* aqueous cleavage of the Si-Sb bond of Si(OH)3-SbH2 (a cluster model of antimony-doped silicon) by water, associative mechanism, in pure water, 3 extra water molecules treated explicitly: LC-ωPBE-D3(BJ)/SMD//B3LYP-D4 (remark: this method missed its lab check) free energy of activation ΔG_act (25 °C, max. rise from reactants or any prior minimum) 68.5 kJ mol⁻¹, log₁₀(k_TST/s⁻¹) per bond (pure H₂O, 25 °C) 0.8